Computed values

Calculations on W₂PtN₃ [P6̄m2] with r²SCAN yield a modulus of rigidity of 162 GPa and an elastic modulus (E) of 420 GPa.
Calculations on Cs₃Ge₈Si₁₅ [Pm3̄n] with r²SCAN yield a modulus of rigidity of 49 GPa and an elastic modulus (E) of 118 GPa.
With r²SCAN+rVV10, we obtain for SrBi2Se4 [Imma] a modulus of rigidity of 24 GPa and an elastic modulus (E) of 61 GPa.
Calculations on olivine-type GaYCaO₄ with r²SCAN+rVV10 yield a modulus of rigidity of 60 GPa and an elastic modulus (E) of 156 GPa.
With r²SCAN, we obtain for zirconium molybdate (ZrMo₂O₈) [P4/nnc] a modulus of rigidity of 38 GPa and an elastic modulus (E) of 92 GPa.
With r²SCAN, we obtain for Sn₃In₂₀N₂₄ [P31m] a modulus of rigidity of 53 GPa and an elastic modulus (E) of 140 GPa.
With r²SCAN+D4, we obtain for matlockite-type bismuth chloride oxide a modulus of rigidity of 33 GPa and an elastic modulus (E) of 82 GPa.
With r²SCAN, we obtain for PdNb₁₁ [P4/mmm] a modulus of rigidity of 41 GPa and an elastic modulus (E) of 113 GPa.
With r²SCAN, we obtain for Mn₂Lu₂B₇C [Pmc2₁] a modulus of rigidity of 196 GPa and an elastic modulus (E) of 451 GPa.
With r²SCAN, we obtain for MoWCu₂O₈ [P1] a modulus of rigidity of 55 GPa and an elastic modulus (E) of 143 GPa.
With r²SCAN, we obtain for BaReSbO7 [R-3] a modulus of rigidity of 27 GPa and an elastic modulus (E) of 73 GPa.
With r²SCAN, we obtain for NaKCsBP₂ [P4/nmm] a modulus of rigidity of 5 GPa and an elastic modulus (E) of 13 GPa.